Compound & Case & Theory & Remark & Result \\
\hline
zircon-type HfSiO4 & nearest-neighbor La_Hf–F_O pair & PBE0 & the host may rearrange around F_O–La_Hf(-2); the host may rearrange around F_O(-1) & binding energy ((F_O–La_Hf)′′ formed from F_O′ + La_Hf′, positive = bound) -0.03 eV \\
ZnO & nearest-neighbor Na_Zn–Cu_Zn pair & HSE06 & a level of Na_Zn may be missing & binding energy ((Cu_Zn–Na_Zn)^× formed from Cu_Zn^• + Na_Zn′, positive = bound) 0.64 eV; binding energy ((Cu_Zn–Na_Zn)′ formed from Cu_Zn^× + Na_Zn′, positive = bound) 0.14 eV \\